{"formula": "Be3ZnSe3Te", "sg": "Pm, #6", "xc": "r2SCAN", "remark": "without LO-TO splitting", "highest Γ-point phonon frequency [1/cm]": 509}
{"formula": "VRuCuAu", "sg": "Pmmm, #47", "xc": "LDA", "DOS near E_F (about ±0.2 eV) [states/eV per atom]": 0.783, "electron spin polarization in an energy window around E_F [%]": 26.08, "maximum local spin moment [μB]": 0.863}